DFT-r2SCAN predicts that B trapped at a vacancy of Ta in Ta2N in P-31m (B with 5 Ta and 2 N neighbors) has a B vibrational energy ħω (lowest of three modes, frozen host lattice) of 48 meV, a B vibrational energy ħω (middle of three modes, frozen host lattice) of 89 meV and an energy of the highest of the three local vibrational modes of B in a frozen host lattice of 96 meV.
r2SCAN on HSE06 geometries predicts that substitutional Os on the Ti site in antiferrodistortive TiSrO3 (charge +2, spin 1, about C1 symmetry, nucleus: O with 1 Os at 1.93 Å, 1 Ti at 2.06 Å and 2 Sr at 2.74 to 2.77 Å, 1.93 Å from the atom with the most spin) (remark: some of the distortion may be the host's own) has an eQV_zz/h at the ¹⁷O nucleus of -4.41 MHz and a net unpaired spin inside the atomic Voronoi polyhedron of 0.167 electrons.
DFT-r2SCAN gives an In atom (with a share of the trapped electrons; neighbours O at 2.11, 2.19, 2.24 and 2.30 Å; nearest metal Ga at 2.62 Å; 3.51 Å from the defect) at an O vacancy holding one H (charge -1; as H on metal; the missing O was bonded to 3 Ga; nearest metals Ga at 1.9 Å, Ga at 2.1 Å, Ga at 2.2 Å, Ga at 3.2 Å and Ga at 3.3 Å) in In-Ga-O in the amorphous phase (In:Ga at. ratio 1:5) (remark: not checked against measurements; a learned potential made the glass; metals trap two of the electrons, and in HSE06 such forms are almost never as stable as charge +1; without the cell's charged background, about 0.2 eV higher per unit of positive charge; with the core hole its sign may differ) an initial-state In 1s core-level shift (CLS) from the mean In binding energy in the defect-free film of -0.33 eV and a change in the atom's initial-state In 1s binding energy on introducing the defect of -0.54 eV.
r2SCAN on HSE06 geometries predicts that a complex of substitutional Ca on the Y site and substitutional Hf on the Y site in cubic Y2O3 (charge +1, spin 1/2, on the Y site with 6 O at a mean 2.28 Å and the Y site with 6 O at a mean 2.28 Å, about C1 symmetry, nucleus: Hf with 6 O at 2.06 to 2.21 Å, part of the defect, 5.6 Å from the atom with the most spin) (remark: the isotropic part lacks core polarization) has an isotropic component of the ¹⁷⁷Hf hyperfine tensor of -0.21 MHz and a ¹⁷⁷Hf anisotropic hyperfine parameter b (A∥ = a + 2b) of 0.01 MHz.
DFT-r2SCAN predicts that substitutional W on the Hf site in ferroelectric orthorhombic HfO2 (spin state with total moment 2 μB for defect charge 0 and 3 μB for defect charge -1) has a configuration coordinate displacement ΔQ for the 0/-1 transition of 4.48 amu^½ Å and a maximum displacement of any atom between the q = 0 and q = -1 geometries of 0.31 Å.
HISS gives SiO2/GaN(1-100) interface with a nearby oxygen vacancy (SiO2 (amorphous), 1.5 Å in from interface 1, site with silicon coordination 2, μe at the GaN valence band top, energy referred to O2 molecules) (remark: one site in one model; the defect moves or rebonds away from this site; not checked against measurements) a formation energy (q = +2) of -0.78 eV.
optB86b-vdW on r2SCAN geometries predicts that K on Mo's site in MoP in P-6m2 (remark: not checked against measurements) has a heat of solution of potassium (references: bulk K and bulk Mo) of 5.00 eV.
DFT-r2SCAN predicts that Al2O3/GaN(0001) interface with a nearby nitrogen vacancy (6.1 Å into the GaN from interface 2, the N face, (000-1), of GaN against Al2O3, total charge +2, reaction: H in the N vacancy → the vacancy + H on a nearby anion) (remark: one path at one site in one model; the products have a lower arrangement; only H's modes are counted; not checked against measurements) has a change in forward barrier height due to zero-point energy, for hydrogen of 0.010 eV, a ZPE correction to Ea,fwd with D in place of H of 0.007 eV, a zero-point vibrational energy correction to the reverse activation barrier, ordinary hydrogen (¹H) of -0.158 eV, a ZPE(transition state) − ZPE(final state) for deuterium of -0.111 eV, a ΔZPE of reaction for H of 0.167 eV and a change in reaction energy due to zero-point energy, deuterated of 0.118 eV.
HSE06-D3(BJ)//r2SCAN+rVV10 predicts that the reaction Ga(CH3)3(g) → Ga(CH3)2* + CH3* (dissociative adsorption; Ga(CH3)2 goes to the Sb atom and CH3 to the Ga atom) at two bonded surface atoms (bare Ga and bare Sb) on clean GaAs(110) surface (surface supercell of 1.35 nm²) (remark: r2SCAN+rVV10 missed its lab check on barriers) has an activation barrier relative to the adsorbed state of 0.24 eV, an energy of the transition state above the separated reactants of -0.79 eV, an Ea,rev of 0.65 eV and an overall reaction barrier, maximum energy rise from any state to a subsequent state of 0.24 eV.
HSE06 on r2SCAN geometries gives an H atom (neighbours Zn at 1.62 Å (which has 3 O), Zn at 1.70 Å (3 O); nearest O at 2.59 and 2.84 Å) at an O vacancy holding one H (charge 0; as H on metal; the missing O was bonded to 1 Ga and 2 Zn; nearest metals Zn at 1.6 Å, Ga at 1.9 Å, Zn at 1.9 Å, Ga at 3.3 Å and Ga at 3.4 Å) in Ga-Zn-O in the amorphous phase (Ga:Zn at. ratio 1:1) (remark: a learned potential made the glass; this form is never the stable one in HSE06) a Ns↑ − Ns↓ in the atom's PAW sphere of 0.040 electrons.
ωB97M-V//ωB97X-D3(BJ) gives the dissociative attachment of a free electron to TeH(NiPr2) (gas phase, products Te(NiPr2)⁻ and H) (remark: not checked against measurements) a thermochemical threshold at 0 K of 0.92 eV.
TASK predicts that interstitial H near the interface of pseudomorphic In0.5Ga0.5P on GaAs(001) (4.2 Å into the GaAs from interface 1, bonded to 1 As + 1 Ga at charge +1, bonded to 1 Ga at charge -1) (remark: one site in one model; its depth differs with its charge; the same calculation in HSE06 missed its lab check) has a trap energy ET − EV for the +1/-1 transition, with respect to the GaAs valence band of 0.77 eV.
DFT-r2SCAN gives an O atom (bonded to 1 Ga and 3 Zn; 3.02 Å from the defect) at an O vacancy holding one H (charge +1; as H on metal; the missing O was bonded to 1 Ga and 2 Zn; nearest metals Ga at 1.8 Å, Zn at 1.9 Å, Zn at 2.6 Å, Zn at 3.4 Å and Ga at 3.4 Å) in amorphous Ga-Zn oxide (Ga:Zn = 1:2) (remark: such values missed their lab check; a learned potential made the glass; the sign means little, as η is near 1) an electric quadrupole coupling constant C_Q of the O-17 nucleus of 2.36 MHz and an electric field gradient asymmetry parameter of 0.95.
transition-state theory with Eckart tunneling on PBE0-D3(BJ)//ωB97X-D3(BJ) predicts that the gas-phase protolysis MoF5 + H2O2 → Mo(OOH)F4 + HF (remark: the same calculation in ωB97M-V missed its lab check on rates) has a decadic logarithm of the reaction rate constant in cm³ per molecule per second at 100 °C in the high-pressure limit of -14.4, a decadic logarithm of the reaction rate constant in cm³ per molecule per second at 200 °C in the high-pressure limit of -14.4, a decadic logarithm of the reaction rate constant in cm³ per molecule per second at 300 °C in the high-pressure limit of -14.4 and a decadic logarithm of the reaction rate constant in cm³ per molecule per second at 400 °C in the high-pressure limit of -14.4.
rev-vdW-DF2 gives the reaction CH3* → CH2* + H* on Si-terminated TaSi2(10-12) precovered with 7.9 CH3 per nm² (A = 1.53 nm²) (remark: the layer has a lower arrangement that the search missed; the surface itself rearranges; the layer rearranges into a higher form than its reference, and a lower one may exist) a C-H bond length in the transition state (breaking bond) of 1.64 Å, a ν‡ (magnitude of the imaginary frequency, fixed slab) of 968 cm⁻¹, a transition-state net Bader charge of the adsorbate of -1.11 e and a zero-point energy correction to the forward activation energy of -0.13 eV.
RPBE gives Au(111) with adsorbed NH2 and no other surface species or termination layer (non-dissociative adsorption, θ = 0.86 nm⁻²) (remark: the real surface's reconstruction is left out) a length of the shortest adsorbate-to-surface N-Au bond of 2.20 Å.
DFT-r2SCAN gives Be on C's site next to interstitial H in C in Fd-3m (charge 0, Cs symmetry, local vibrational mode: the 3rd highest of 3) (remark: may depend on the cell's size and k-points) a harmonic vibrational frequency of 1373 cm⁻¹.
r2SCAN on r2SCAN+rVV10 geometries predicts that a C atom (bonded to 3 H and Al) of intact adsorbed AlMe on clean Cu(111) (1.14 nm⁻² coverage) has a ground-state q_Bader(C) of -0.73 e.
ωB97M-V/SMD//B3LYP-D4 gives TS2 for cleavage of the Ti–O bond of the TiO2 model cluster Ti(OH)2F-OTi(OH)3 by HCl in water (3 further explicit waters, etchant at 1 mol/L, its parts already together, a path on which the metal first binds the new group; at this point: Ti-O breaks) a central Ti atomic charge (IAO) of 1.36 e and an IAO partial charge of the leaving oxygen atom of -0.78 e.
LAK with a full core hole on r2SCAN geometries gives an O atom (neighbours Zn at 1.99 Å (which has 4 O), In at 2.10 Å (6 O), In at 2.23 Å (6 O), In at 2.28 Å (5 O)) in In-Zn-O in the amorphous phase (In:Zn at. ratio 1:1) (pristine, quenched model 5, 1 eV broadening, energies calibrated against the measured ZnO peak) (remark: not checked against measurements; a learned potential made the glass) a X-ray absorption cross-section σ at O K-edge peak 1 of 2 of 1.13 Mb and a σ_abs at O K-edge peak 2 of 2 of 0.76 Mb.
r2SCAN ΔSCF on HSE06 geometries predicts that a Hf atom (bonded to 6 O at 1.90 to 2.42 Å; 2.1 Å from the defect's centre; 1.5 Å into the monoclinic HfO2 from the interface) at an O vacancy (charge 0; 3.4 Å into the monoclinic HfO2 from the interface) in a stack of monoclinic HfO2(001) film on an amorphous SiO2 substrate (remark: atoms' shifts narrowly missed their lab check; one small model of the interface; the frozen core made Hf's shifts 21% too large in test molecules) has a Hf 4f core-level shift relative to the same atom in the defect-free structure of -0.84 eV.
LAK on r2SCAN geometries predicts that an In atom (bonded to 6 O; 3.97 Å from the defect) at an O vacancy holding one H (charge +1; as H on metal; the missing O was bonded to 2 In, 1 Ga and 1 Zn; nearest metals In at 2.0 Å, In at 2.1 Å, Ga at 2.7 Å, Zn at 2.9 Å and Zn at 3.0 Å) in amorphous InGaZnO_x (In/Ga/Zn molar ratio 3/2/1) (remark: such values missed their lab check, which had only other elements; a learned potential made the glass) has a ¹¹⁵In quadrupole coupling C_Q (eQV_zz/h) of -180 MHz.
DFT-r2SCAN predicts that dissolved Na in NiSi2 in Fm-3m (rich limits set by the pure elements or spontaneous vacancies, ignoring other compounds) (remark: this method missed its lab check) has an activation energy for Si-vacancy-mediated diffusion at equilibrium under Ni-rich conditions, referenced to the most stable site of 1.42 eV and an equilibrium Ea for Si-vacancy-assisted diffusion from the ground-state site, Si-rich of 1.59 eV.
DFT-r2SCAN predicts that interstitial Li at the P core of the Lomer edge dislocation in InP in F-43m (Burgers vector 1/2⟨110⟩, line along ⟨110⟩, glide plane (001), core structure: 5/7 ring, one defect per 16.7 Å of line) (remark: this method missed its lab check in Si; may be much too strong, as the cell's other dislocations add to the shear; includes the potential of a charged line, which depends on the cell; the crystal between the cell's cores is strongly sheared) has a defect–dislocation binding energy at EF = EV + 0.37 eV, positive for attraction of -0.02 eV and a defect–dislocation binding energy at EF = EV + 0.61 eV, positive for attraction of -0.02 eV.
r2SCAN+rVV10//rev-vdW-DF2 predicts that Al(C2H5)3 adsorbed on Al-terminated RuAl(100) precovered with 2.5 Me-amd per nm² (1.61 nm² cell, Me-amd: N,N'-dimethylacetamidinate) (remark: the same calculation in rev-vdW-DF2 missed its lab check on clean surfaces) has an adsorption energy, with more negative values meaning stronger binding of -1.28 eV.
B2GP-PLYP-D3(BJ)//ωB97X-D3(BJ) predicts that gaseous SeCl(OtBu) (name: (tert-butoxo)chloroselenium) (remark: not checked against measurements; the ion is at best metastable) has an AIE of 8.29 eV.
PBE0-D3(BJ) on r2SCAN+rVV10 geometries gives the reaction Si-N + HBr → Si-Br + H-N of one molecule with one Si-N bond in glassy Hf2Si2O5N2 (cleavage of one 1.78 Å bond selected for a low-lying TS, attacked Si coordinated to 2 O and 2 N, departing N to 1 Si and 3 Hf at 98°, 112° and 136° relative to the cleaved bond) (remark: a learned potential made the glass; the highest of 2 saddles; a higher saddle may lie on the way) a calculated zone-centre energy gap of the cell at the reaction's saddle point of 4.34 eV.
r2SCAN with semicore states predicts that an O atom (bonded to 1 In and 3 Zn at 1.96 to 2.10 Å) in amorphous InGaZnO_x (In/Ga/Zn molar ratio 2/1/2) (defect-free, melt-quenched sample 6) (remark: such values missed their lab check; a learned potential made the glass) has an electric quadrupole coupling constant C_Q of the O-17 nucleus of 2.67 MHz.
RPBE//rev-vdW-DF2 gives the reaction cyclo[CH(SiCl3)CHCHCHCH]* → cyclo[CH(SiCl2)CHCHCHCH]* + Cl* on Mo/Si-terminated tetragonal MoSi2(110) (remark: the barrier may be far too high, as the path may not begin at the reactant's lowest pose; DFT didn't follow the whole path; the saddle is mainly another motion than the bond's breaking) an activation energy from the adsorbed reactant of 1.09 eV and a saddle-point energy with respect to the gaseous reactant of 0.79 eV.
HSE06-D3(BJ)//r2SCAN+rVV10 predicts that the reaction AsH2C(CH3)3(g) + CH3* → AsHC(CH3)3* + CH4(g) (exchange with a surface group; the molecule's H atom bonds to the surface group's C atom, and the rest of the molecule stays on the surface) at a surface Ga atom on otherwise bare GaSb(110) (next to an H-covered Sb atom, in-plane cell area 1.58 nm²) (remark: not checked against measurements) has an activation barrier relative to the adsorbed state of 1.32 eV, an energy of the transition state above the separated reactants of -0.01 eV and an Eb,rev referenced to the adsorbed products of 1.35 eV.
r2SCAN on HSE06 geometries gives an interstitial Ti atom in Si (charge 0, spin 1, about C3v symmetry, nucleus: Ti with 10 Si at 2.43 to 2.78 Å, part of the defect and with the most spin) (remark: transition-metal guests' couplings missed their lab check; the ground state is unsure; the orbital term is left out, and may be large; in a test radical the isotropic part was over 25% off the all-electron value) a dipolar hyperfine constant T for ⁴⁷Ti (A∥ = a_iso + 2T) of 1.68 MHz.
spin-polarized r2SCAN+rVV10 on geometries relaxed without spin gives a ferroelectric o-phase (Pca21) HfO2 (001) layer between two grounded Ti-terminated TiN (111) contacts (8 cation planes thick, rock-salt TiN strained to fit the film, abrupt single-domain model, polarization counted from cubic fluorite, with 1/2 O removed and 1/2 N added for each outermost cation at its top interface) (remark: not checked against measurements) a Eup − E_down per unit area of -0.10 J m-2.